Computed values

According to LAK on r2SCAN geometries, an In atom (bonded to 5 O; 3.43 Å from the defect) at two interstitial H from a split H2 (charge 0; as one H on metal and a hydroxyl; the metals nearest to either H are In at 1.8 Å, Ga at 2.6 Å, In at 2.7 Å, In at 2.7 Å and In at 2.8 Å) in a-In-Ga-O (cation ratio In:Ga = 2:1) (remark: such values missed their lab check, which had only other elements; a learned potential made the glass) has a ¹¹⁵In nuclear quadrupole coupling constant (C_Q) of -302 MHz.
According to HSE06 on r2SCAN geometries, an In atom (bonded to 6 O at 2.09 to 2.47 Å) in a-In-Ga-O (cation ratio In:Ga = 1:1) (defect-free, melt-quenched sample 8) (remark: such values missed their lab check, which had only other elements; a learned potential made the glass) has a ¹¹⁵In nuclear quadrupole coupling constant (C_Q) of 318 MHz.
According to LAK on r2SCAN geometries, an In atom (bonded to 4 O and 1 H; to 4 O without the defect; 1.86 Å from the defect) at an O vacancy holding two H (charge +2; as one H on metal and a hydroxyl; the missing O was bonded to 1 In and 3 Zn; nearest metals Zn at 1.7 Å, In at 1.9 Å, Zn at 2.2 Å, Zn at 2.7 Å and In at 3.3 Å) in a-In-Zn-O (cation ratio In:Zn = 1:2) (remark: such values missed their lab check, which had only other elements; a learned potential made the glass) has a ¹¹⁵In nuclear quadrupole coupling constant (C_Q) of -170 MHz.
According to HSE06 on r2SCAN geometries, an In atom (bonded to 6 O; 3.64 Å from the defect) (the higher in coupling of 2 such) at an O vacancy (charge 0; the missing O was bonded to 3 In; nearest metals In at 1.6 Å, In at 1.9 Å, In at 2.1 Å, In at 3.6 Å and In at 3.6 Å) in a-In-Zn-O (cation ratio In:Zn = 5:1) (remark: such values missed their lab check, which had only other elements; a learned potential made the glass) has a ¹¹⁵In nuclear quadrupole coupling constant (C_Q) of 185 MHz.
According to r2SCAN, an In atom (bonded to 5 O at 2.06 to 2.14 Å) in amorphous In-Zn oxide (In:Zn = 2:1) (defect-free, quenched sample 3) (remark: such values missed their lab check, which had only other elements; a learned potential made the glass) has a ¹¹⁵In nuclear quadrupole coupling constant (C_Q) of 171 MHz and a η_Q of 0.75.
According to LAK on r2SCAN geometries, an In atom (bonded to 6 O; 3.81 Å from the defect) at an O vacancy with one H 4.0 Å away (charge -1; as H on metal; the missing O was bonded to 2 In and 2 Zn; the metals nearest to the vacant site are Ga at 1.6 Å, In at 1.6 Å, Zn at 2.1 Å, Ga at 3.2 Å and Zn at 3.4 Å) in amorphous In-Ga-Zn oxide (In:Ga:Zn = 3:1:1) (remark: such values missed their lab check, which had only other elements; a learned potential made the glass; it may ionize in a larger cell; metals trap two of the electrons, and in HSE06 such forms are almost never as stable as charge +1) has a ¹¹⁵In nuclear quadrupole coupling constant (C_Q) of 161 MHz.
At the LAK on r2SCAN geometries level, an In atom (bonded to 5 O; 3.69 Å from the defect) at interstitial H (charge -1; as H on metal; nearest metals In at 1.8 Å, In at 1.9 Å, In at 2.9 Å, In at 3.2 Å and In at 3.3 Å) in amorphous In-Ga oxide (In:Ga = 3:1) (remark: such values missed their lab check, which had only other elements; a learned potential made the glass; usually not the lowest form at this charge) shows a ¹¹⁵In nuclear quadrupole coupling constant (C_Q) of 256 MHz.
According to HSE06 on r2SCAN geometries, an In atom (with a share of the trapped electrons; neighbours O at 2.14, 2.22, 2.27 and 2.36 Å; nearest metal In at 2.84 Å; 1.84 Å from the defect) at an O vacancy holding one H (charge -1; as H on metal; the missing O was bonded to 2 In and 1 Ga; nearest metals In at 1.8 Å, In at 1.8 Å, Ga at 2.1 Å, In at 3.1 Å and Ga at 3.2 Å) in amorphous oxide with a metal composition of In:Ga:Zn = 4:2:3 (remark: such values missed their lab check, which had only other elements; a learned potential made the glass; it may ionize in a larger cell; metals trap two of the electrons, and in HSE06 such forms are almost never as stable as charge +1; the sign means little, as η is near 1) has a ¹¹⁵In nuclear quadrupole coupling constant (C_Q) of 215 MHz and a η_Q of 0.90.